DFT results

YNi$_2$Ga intermetallic [R$\bar{3}$m], (11$\bar{2}$0) face, slab thickness = 12.3 Å
functional: HSE
theoretical band gap: 0.00 eV

calcium aluminum germanide (CaAl$_3$Ge) [P1], neutral missing aluminum atom (site 1 of 3), supercell of 25 atoms
functional: HSE
density of states within about 0.4 eV of the Fermi level: 0.338 states/eV per atom

HfTiSiGeO8 [Imm2]
functional: SevenNet-0 (machine-learned potential)
volume: 10.3 Å³ per atom

Sr$_2$PtIn$_6$ intermetallic [P$\bar{3}$m1], (10$\bar{1}$0) face, slab thickness = 22.8 Å
functional: r²SCAN
mean distance to the nearest neighbour: 2.928 Å
distance between the film's outermost nuclei: 20.78 Å
shortest distance between two atoms: 2.752 Å

RuPt$_5$ intermetallic [Amm2]
functional: PBEsol+DMFT
largest lasting moment of a d shell in the paramagnet: 0.538 μB
largest instantaneous moment of a d shell: 1.696 μB
mass enhancement of the quasiparticles: 1.145

Pt$_4$Zn$_3$Al intermetallic [C2/m], lithium dopant on a zinc site (next to 4 Al and 8 Pt), 1-in-12 replacement
functional: GGA-PBEsol
remark: doubtful
density of states within about 0.4 eV of the Fermi level: 0.211 states/eV per atom

MoPtNi$_2$ intermetallic [Pnma], neutral molybdenum on the nickel site (site 2 of 2), supercell of 32 atoms
functional: BEEF-vdW
density of states within about 0.4 eV of the Fermi level: 0.818 states/eV per atom

RuNi$_5$ intermetallic [Pmmn], (001) face, slab thickness = 10.0 Å
functional: r2SCAN+rVV10
net magnetic moment: 1.00 μB per atom

CrNi3 [P63/mmc], neutral Ni vacancy, 24-atom cell, Ni-rich
functional: GGA-PBEsol
formation energy: 1.92 eV

magnesium oxide (MgO) [Fm$\bar{3}$m], rhodium dopant on a magnesium site, 1-in-27 replacement
functional: r2SCAN+D3(BJ)-ATM
theoretical widest gap near the Fermi level: 1.190 eV
theoretical gap between filled and empty levels: 1.050 eV
expt.: undoped MgO (rock-salt, Fm-3m): band gap = 7.8 eV (approximate)

Ni3CuAl2 [Cmmm], (100) surface, 3.5 Å film
functional: HSE
theoretical band gap: 0.00 eV

cadmoselite (CdSe)
functional: HSE
theoretical widest gap near the Fermi level: 1.565 eV
theoretical gap between filled and empty levels: 1.565 eV
expt.: band gap = 1.74 eV (300 K)

WCrB [Immm], (100) surface, 6.1 Å film
functional: HSE
work function: 4.29 eV

Ga3BN2As2 [Cm]
functional: LDA
density of states within about 0.4 eV of the Fermi level: 0.062 states/eV per atom

lead tin sulfide (PbSnS$_2$) [C2/m], (010) face, slab thickness = 6.2 Å
functional: LDA
ionization potential: 4.44 eV

gold indium antimonide (Au$_7$In$_6$Sb$_2$) [P$\bar{3}$m1]
functional: r²SCAN
formation energy: -0.15 eV per atom

calcium zinc arsenide (CaZnAs) [C2/m], (010) face, slab thickness = 10.5 Å
functional: TM
ionization potential: 3.48 eV

cubic perovskite SrFeO$_3$ [Pm$\bar{3}$m], lanthanum dopant on a strontium site, 1-in-7 replacement
functional: r2SCAN+rVV10
remark: doubtful: it includes the strain energy of another functional's geometry
substitution energy: -2.79 eV

Be1 S1 Te2 Zn2 [P6$_3$mc]
functional: GGA-PBEsol
bulk modulus: 60 GPa

Cd1 Cu2 S3 Se1 Sn1 [Cm], neutral missing sulfur atom (site 1 of 2), 32-atom simulation cell, with respect to the elemental phases
functional: HSE
remark: doubtful: it includes the strain energy of another functional's geometry
formation energy: 1.62 eV

iridium silicide (Ir$_3$Si$_2$) [P$\bar{3}$m1]
functional: r²SCAN
lattice constant a: 3.979 Å
lattice constant c: 5.145 Å
density: 14.90 g/cm³
mean distance to the nearest neighbour: 2.411 Å
shortest distance between two atoms: 2.382 Å
expt.: Ir3Si2 (hexagonal, P63/mmc): density = 15.22 g/cm³

scandium manganese sulfide (Sc$_2$MnS$_4$) [I4$_1$/amd], indium dopant on a scandium site, 1-in-8 replacement
functional: SevenNet-l3i5 (machine-learned potential)
remark: not the ground state
substitution energy: 3.53 eV

calcium cobalt antimonide (CaCoSb$_2$) [P4/nmm], manganese dopant on a cobalt site, 1-in-8 replacement
functional: r²SCAN
substitution energy: -0.19 eV

yttrium selenide (Y$_3$Se$_2$) [R$\bar{3}$m]
functional: r²SCAN
lattice constant a: 3.944 Å
lattice constant c: 29.68 Å